Simulation summary

[r2SCAN] Pt6IrMn (I4/mmm), +1.2% isotropic strain within the (001) plane: calculated energy gap = 0.00 eV